Computed values

Within PBEsol ΔSCF on r2SCAN+rVV10 geometries, an N atom (bonded to 2 C and Si, and to Si of the surface) of intact adsorbed SiMe3(NMe2) on amorphous SiO2 after drying, with 1.4 free OH/nm² and exposed, strained Si centers (at a coverage of 0.69/nm²) (remark: its lab check passed, but had no case like this; one small patch, and a learned potential made the glass; the surface is metastable, as it has a lower form) is found to have a N 1s core-electron binding energy (CEBE) from the adsorbate-free substrate's vacuum level on a scale anchored to one measured line of 406.20 eV.
Within RPBE on rescaled rev-vdW-DF2 geometries, subsurface interstitial O under the Si-terminated MnP-type RhSi(011) surface (axes b < a < c, 1.3 O atoms/nm², most stable site up to 2.15 Å deep) (remark: the same calculation in rev-vdW-DF2 missed its lab check on pure metals) is found to have an absorption energy (O referenced to gas-phase H2O − H2, negative = exothermic) of 2.40 eV and a ΔE vs. O(ads) of 1.99 eV.
One Cl2 molecule in organosilicate glass (SiCOH) with 25% of its bridges as Si-CH2-Si (Si32C16O48H32 model) was studied in transition-state theory on r2SCAN on r2SCAN+rVV10 geometries (remark: not checked against measurements; the glass is a bond-switching model; may hold only below about 10^4 Pa; for the intact gas, which may also react with the glass; may be too low, as a cell with no path isn't counted; uncertain by an order of magnitude or more; a real film may be far more permeable; in some cells one of the path's saddles is unconfirmed, so the barrier may be too low), where its log10 of the permeation coefficient in mol/(m·s·Pa) (low-pressure limit, 25 °C, median of 2 cells) equals -63.7.
the F–Bi pair (neutral atoms, isolated) (most stable electronic state found) was studied in scalar-relativistic r2SCAN, where its E_HOMO at R = 1.2 Å equals -4.46 eV, its E_HOMO at R = 1.3 Å equals -4.43 eV, its E_HOMO at R = 1.4 Å equals -4.50 eV, its E_HOMO at R = 1.5 Å equals -4.62 eV, its E_HOMO at R = 1.6 Å equals -4.78 eV and its E_HOMO at R = 1.8 Å equals -5.12 eV.
Ar migration by the interstitial mechanism in NiAl (space group Pm-3m) (under 1 bar of Ar, as if the solution stayed dilute and no compound formed) was studied in r2SCAN + harmonic transition-state theory (remark: not checked against measurements; the small cell strains the interstitial, raising its energy; the small cell strains the saddle, raising its energy), where its base-10 logarithm of the permeability in atoms per meter per second at 100 °C equals -146.6, its base-10 logarithm of the permeability in atoms per meter per second at 400 °C equals -74.3 and its base-10 logarithm of the permeability in atoms per meter per second at 800 °C equals -40.8.
atomic Br adsorbed on Si/Ti-terminated C54-TiSi2(131) (axes a < b < c) was studied in detailed balance with unit sticking on r2SCAN+rVV10//rev-vdW-DF2 (remark: the same calculation in rev-vdW-DF2 missed its lab check on binding energies), where its lg(k_des/s⁻¹) at T = 200 °C equals -26.7, its lg(k_des/s⁻¹) at T = 300 °C equals -19.6 and its lg(k_des/s⁻¹) at T = 400 °C equals -14.7.
SiHF3_ads on iridium (211) was studied in detailed balance with unit sticking on r2SCAN+rVV10//rev-vdW-DF2 (remark: the same calculation in rev-vdW-DF2 missed its lab check on binding energies), where its lg(k_des/s⁻¹) at T = 200 °C equals 11.4, its lg(k_des/s⁻¹) at T = 300 °C equals 11.9 and its lg(k_des/s⁻¹) at T = 400 °C equals 12.3.
A Ga atom (with a share of the trapped electrons; neighbours O at 1.90, 1.98 and 1.98 Å; nearest metal Ga at 2.58 Å; 1.62 Å from the defect) at an O vacancy (charge 0; the missing O was bonded to 2 Ga and 1 Zn; nearest metals Ga at 1.6 Å, Ga at 1.8 Å, Zn at 2.5 Å, Ga at 3.0 Å and Ga at 3.3 Å) in non-crystalline Ga-Zn oxide of metal composition Ga:Zn = 5:1 was studied in HSE06 ΔSCF on r2SCAN geometries (remark: not checked against measurements; a learned potential made the glass), where its Ga 2p binding energy relative to the average for gallium in the defect-free film equals -0.22 eV.
Within PBEsol + Boltzmann transport with a constant relaxation time, IrCaSi3 (space group I4mm, No. 107) (DFT-r2SCAN optimised crystal structure) (remark: the same calculation in r2SCAN missed its lab check on Hall coefficients for a constant mean free path) is found to have an ordinary RH at 295 K (H ∥ a, low-field limit, negative if electron-like) of 2.89 ×10⁻¹⁰ m³/C, a low-field ordinary RH (295 K, H ∥ c) of 1.19 ×10⁻¹⁰ m³/C and a low-field ordinary Hall constant at 295 K, averaged over field directions (positive if hole-like) of 2.33 ×10⁻¹⁰ m³/C.
Within RPBE, CsCl-type ReTi (remark: not checked against measurements) is found to have a λ of 0.362, a transport e-ph coupling strength λtr of 0.356 and an Allen-Dynes logarithmic average phonon frequency of 16.7 meV.
Within PBEsol ΔSCF on r2SCAN+rVV10 geometries, an N atom (in N2; bonded to N) of reacted N2O (split into N2 (on Ru) and O (on Ru)) on Ru(0001), with a quarter layer of O in hcp hollows (2×2) (coverage 0.99 per nm²) (remark: not checked against measurements; other products may be lower) is found to have a ΔBE(N 1s) relative to N-bonded N in N2O gas, after adding the adsorbate-free surface work function Φ of -4.33 eV.
Within r2SCAN+rVV10, rutile TiO2 with 2 Sc for Ti and 1 O vacancy in 16 formula units (lowest arrangement found, stress-free, space group P1) (remark: not checked against measurements; the rutile cell can't hold a distortion that may lower it) is found to have an ECoN(Sc) of 6, a largest deviation of Sc from its ideal lattice site of 0.15 Å and a largest deviation of O from its ideal lattice site of 0.22 Å.